Computed values

crystal, symmetry, system, theory, remark, result
MgIrZn2, I4/mmm, "Ru substituting for Ir, 1 in 9", GGA-PBEsol, -, density of states within about 0.4 eV of the Fermi energy 0.368 states/eV per atom
tetragonal As₂Ga₃InP₂, P4̄m2, "substitutional nitrogen impurity at the phosphorus site, 1 in 8", r²SCAN, -, lattice constant a 3.961 Å; lattice parameter c 11.23 Å; mean dopant-site bond length (CN = 4) 2.074 Å; ΔV/V (per-atom volumes) -3.222 %
tetragonal PtTa₂, I4/mcm, -, vdW-DF-cx, -, density of states within about 0.4 eV of the Fermi energy 0.752 states/eV per atom
w-BN, -, "substitutional chlorine impurity at the nitrogen site, 6.25% Cl", r²SCAN, "doubtful: the cells may differ in a second way, such as a distortion that only some of them made, so their differences needn't come from the stated change", lattice constant a 2.611 Å; lattice parameter c 4.282 Å; mean dopant-site bond length (CN = 4) 1.956 Å; ΔV/V (per-atom volumes) 7.087 %
cubic AuBiSn (110), F4̄3m, 12.1 Å film, vdW-DF3-opt2, doubtful, density of states within about 0.2 eV of the Fermi energy 0.438 states/eV per atom
orthorhombic Cs₂O₄U, Cmmm, "neutral uranium vacancy, 28-atom cell", HSE, doubtful, calculated largest E_g near the Fermi energy 2.069 eV
monoclinic Cd₂Pb₂S₅Sn, Cm, -, SCAN, -, calculated band-gap energy 0.73 eV
beta-Cu₄Ti (001), -, 6.4 Å film, BEEF-vdW, -, density of states within about 0.2 eV of the Fermi energy 0.559 states/eV per atom
cubic Co₄Fe₄Ga₄NbTa₃, P4̄3m, -, PBEsol+DMFT, -, maximum dynamically screened moment of a d shell in the paramagnetic state 0.553 μ_B; largest instantaneous d-electron local moment 1.748 μ_B; quasiparticle mass enhancement 1.820
KTaO3, Pm-3m, "Co substituting for Ta, 1 in 8", GGA-PBEsol, doubtful, substitutional energy 10.11 eV
hexagonal Al₃PtTa₂, P6₃/mmc, -, EAM (force field), doubtful: it relaxed to a cell whose proportions differ from the given one's by over 8%, frequency of the lowest Γ-point optical mode (negative values denote imaginary frequencies) -55.38 cm^-1
monoclinic O₈Ti₃Zn₂, C2/m, "substitutional antimony impurity at the zinc site, 1 in 4", r²SCAN+D3(BJ)-ATM, -, total spin moment m_s of the cell 1 μ_B; max. atomic spin moment m_s 0.349 μ_B
SnGe5Si8, Cm, "neutral Si vacancy (site 7 of 8), 28-atom cell", r²SCAN, -, mean outward NN displacement Δr around the defect -0.569 Å; largest displacement magnitude among host-lattice atoms 2.296 Å
MnRh3Ga2, P-3m1, "neutral Ga vacancy, 36-atom cell", GGA-PBEsol, -, mean outward NN displacement Δr around the defect -0.024 Å; largest displacement magnitude among host-lattice atoms 0.065 Å
Mg4Pd3In, P4/mmm, -, SCAN, -, density of states within about 0.4 eV of the Fermi energy 0.331 states/eV per atom
cubic BaO₆SnSrTi, F4̄3m, -, SevenNet-l3i5 (machine-learned potential), -, Debye temperature (elastic) 537.4 K